r²SCAN+rVV10 run on H/Si(110) at a coverage of one H on every top-layer Si atom, etch step (*Si)(*SiH)2SiH + HCl(g) → (*Si)(*SiH)SiHCl + *SiH2 (HCl breaking the Si-Si chain bond), 1.25 nm² slab model finished: Si-Cl distance at the transition state (a bond that the reaction forms) = 2.62 Å, Si-H distance at the transition state (a bond that the reaction forms) = 1.67 Å, scissile Cl–H bond length in the transition structure = 1.94 Å, scissile Si–Si bond length in the transition-state geometry = 2.78 Å, lower bound on the imaginary frequency of the transition state = 482 cm-1
r²SCAN+rVV10 run on α-cristobalite SiO2(101) surface with 4.9 single silanols/nm², etch step (*NH)2(*O)SiF + HCl(g) → (*NH)2SiClF + *OH (HCl breaking the Si-O back bond; NH in place of two of the site's O neighbours), 1.63 nm² slab model finished: Si-Cl distance at the transition state (a bond that the reaction forms) = 2.71 Å, O-H distance at the transition state (a bond that the reaction forms) = 1.01 Å, scissile Cl–H bond length in the transition structure = 1.99 Å, scissile Si–O bond length in the transition structure = 1.84 Å